PbSnSi2O8 (Cmmm) by PET-OMat-S (machine-learned potential) → shear modulus (VRH average) 92.19 GPa, VRH Young's modulus 239.9 GPa, Poisson's ratio (Voigt–Reuss–Hill average) 0.301, polycrystalline longitudinal sound velocity 6.997 km s⁻¹, polycrystalline transverse sound velocity 3.733 km s⁻¹, Debye temperature (elastic) 564.0 K
Cd6S5Se (Pmm2) by PET-MAD-S 1.6 (machine-learned potential) → shear modulus (VRH average) 14.73 GPa, VRH Young's modulus 40.77 GPa, Poisson's ratio (Voigt–Reuss–Hill average) 0.384, polycrystalline longitudinal sound velocity 4.004 km s⁻¹, polycrystalline transverse sound velocity 1.737 km s⁻¹, Debye temperature (elastic) 197.4 K
SnRhNb (F-43m) by GGA-PBEsol → shear modulus (VRH average) 69.32 GPa, VRH Young's modulus 183.5 GPa, elastic tensor component C11 261.2 GPa, elastic tensor component C12 129.9 GPa, elastic tensor component C44 71.86 GPa
ZnAg2GeTe4 (I-42m) by PET-OMat-S (machine-learned potential) → shear modulus (VRH average) 15.38 GPa, VRH Young's modulus 40.83 GPa, elastic tensor component C11 51.66 GPa, elastic tensor component C12 32.12 GPa, elastic tensor component C13 33.62 GPa, elastic tensor component C33 53.31 GPa
Sb3GaSe2S2Te2 (Cm) by PET-OMAD-S+D3(BJ) (machine-learned potential) → shear modulus (VRH average) 19.82 GPa, VRH Young's modulus 50.53 GPa, highest Γ-point phonon frequency of the simulation cell 265.4 cm⁻¹, Poisson's ratio (Voigt–Reuss–Hill average) 0.275
Mn5SSe3Te (R3m) by SevenNet-l3i5 (machine-learned potential) (remark: not the ground state) → shear modulus (VRH average) 8.43 GPa, VRH Young's modulus 23.99 GPa, elastic tensor component C11 62.98 GPa, elastic tensor component C12 45.04 GPa, elastic tensor component C13 45.02 GPa, elastic tensor component C33 77.04 GPa
AgZnCa3Ba (Imm2) by PET-OMAD-S (machine-learned potential) → shear modulus (VRH average) 13.81 GPa, VRH Young's modulus 34.47 GPa, highest Γ-point phonon frequency of the simulation cell 177.5 cm⁻¹, formation energy referenced to the P4mm phases of BaCa3Zn2 and BaCa3Ag2 2.290 meV per atom, Poisson's ratio (Voigt–Reuss–Hill average) 0.248, polycrystalline longitudinal sound velocity 3.319 km s⁻¹
Au2ZrHf (P4mm) by PET-OMAD-S (machine-learned potential) → shear modulus (VRH average) 60.90 GPa, VRH Young's modulus 159.2 GPa, elastic tensor component C11 183.1 GPa, elastic tensor component C12 127.1 GPa, elastic tensor component C13 102.9 GPa, elastic tensor component C33 203.4 GPa
EuLiSF (P4/nmm) by HSE12s → shear modulus (VRH average) 34.39 GPa, VRH Young's modulus 85.28 GPa, elastic tensor component C11 117.4 GPa, elastic tensor component C12 19.44 GPa, elastic tensor component C13 35.22 GPa, elastic tensor component C33 79.95 GPa
VAlSr2O6 (Fm-3m) by GGA-PBEsol → shear modulus (VRH average) 119.6 GPa, VRH Young's modulus 295.5 GPa, elastic tensor component C11 314.2 GPa, elastic tensor component C12 122.3 GPa, elastic tensor component C44 138.5 GPa
LaRh2ZnIn2 (Cccm) by PET-OMat-S (machine-learned potential) → shear modulus (VRH average) 31.31 GPa, VRH Young's modulus 84.60 GPa, highest Γ-point phonon frequency of the simulation cell 241.4 cm⁻¹, Poisson's ratio (Voigt–Reuss–Hill average) 0.351, polycrystalline longitudinal sound velocity 3.990 km s⁻¹, polycrystalline transverse sound velocity 1.912 km s⁻¹
PdYAs (P6_3mc) by PET-OMAD-S (machine-learned potential) → shear modulus (VRH average) 44.45 GPa, VRH Young's modulus 116.5 GPa, elastic tensor component C11 205.8 GPa, elastic tensor component C12 116.4 GPa, elastic tensor component C13 63.59 GPa, elastic tensor component C33 105.9 GPa
Co5TaTi4 (P4/mmm) by SevenNet-0 (machine-learned potential) → shear modulus (VRH average) 15.62 GPa, VRH Young's modulus 45.42 GPa, elastic tensor component C11 171.4 GPa, elastic tensor component C12 160.1 GPa, elastic tensor component C13 160.6 GPa, elastic tensor component C33 185.6 GPa
InAlPAs (P-4m2) by r²SCAN → shear modulus (VRH average) 38.95 GPa, VRH Young's modulus 99.18 GPa, elastic tensor component C11 133.7 GPa, elastic tensor component C12 30.31 GPa, elastic tensor component C13 55.33 GPa
Mg4Rb2KCsP4 (I4mm) by PET-OMat-S (machine-learned potential) → shear modulus (VRH average) 17.46 GPa, VRH Young's modulus 41.48 GPa, elastic tensor component C11 66.06 GPa, elastic tensor component C12 9.01 GPa, elastic tensor component C13 11.94 GPa, elastic tensor component C33 23.11 GPa
Pt2Cu3Ag3 (Fmmm) by EAM (force field) → shear modulus (VRH average) 49.53 GPa, VRH Young's modulus 132.6 GPa, highest Γ-point phonon frequency of the simulation cell 234.8 cm⁻¹, Poisson's ratio (Voigt–Reuss–Hill average) 0.339, polycrystalline longitudinal sound velocity 3.936 km s⁻¹, polycrystalline transverse sound velocity 1.944 km s⁻¹